Computed values

| Formula | Case | Method | Remark | Cr 2p3/2 BE shift relative to gas-phase CrO2Cl2 (Cr bonded to 2 O and 2 Cl) [eV] | Relaxation part of the Cr 2p3/2 XPS chemical shift relative to chromium bonded to 2 oxygen and 2 chlorine atoms in gas-phase CrO2Cl2 [eV] |
|---|---|---|---|---|---|
| α-cristobalite SiO2(101) with 4.9 single silanols per nm² | Cr atom (in CrHO3; bonded to 3 O, and to O of the surface) of the adsorbed product of the step O-CrO2Cl* + H2O → O-CrO2(OH)* + HCl (earlier: CrO2Cl2 binds at O-H and loses Cl as HCl), coverage 0.61 per nm² | r2SCAN ΔSCF on r2SCAN+rVV10 geometries | not checked against measurements; the product may have lower forms; less sure, as electrons probably drifted into a level that the hole pulls down; less sure for a transition metal in a compound | -1.00 | -0.63 |